Simulation summary

According to PET-MAD, by heating in classical dynamics, Sn2BiTe2 [I4/mmm, #139] (temperature: 800) has a first structural phase transition temperature (change in average-structure symmetry, MD with a universal MLIP) of 75 K.